Computed values

formula, theory, result
Cd knocked out of InSb, VASP (LDA), barrier height for the return path 0.260 eV; relaxation volume of the defect pair -22.8 Å³
knock-on displacement of Cd in GaP at a strain of +1%, PBEsol with the dimer method, barrier height for the return path 0.208 eV
knock-on displacement of Ge in SiC at a strain of −2%, PBEsol with the dimer method, barrier height for the return path 0.726 eV